First-principles data

## Al₂CaS₄ (space group Fd3̄m)
vdW-DF-cx results
electron effective mass: 0.49 mₑ